Computed values

bare Al(111) substrate, ordered monolayer of the carboxylic acid C8H8O2 (R-COOH → RCOO* + ½ H2, R = benzyl), 4.84 molecules per nm², 2 per cell by BEEF-vdW on rev-vdW-DF2 geometries (remark: not checked against measurements) → work function Φ of the uncoated substrate 4.27 eV
bare Ir(111) substrate, ordered monolayer of the alcohol C4H10O (R-OH → RO* + ½ H2, R = butyl), 4.49 molecules per nm², 2 per cell by BEEF-vdW on rev-vdW-DF2 geometries (remark: not checked against measurements) → work function Φ of the uncoated substrate 5.72 eV
bare Cu(110) substrate, ordered monolayer of the amine C18H39N (R-NH2 → RNH2*, R = octadecyl), 4.46 molecules per nm², 2 per cell by rev-vdW-DF2 (remark: not checked against measurements) → work function Φ of the uncoated substrate 4.72 eV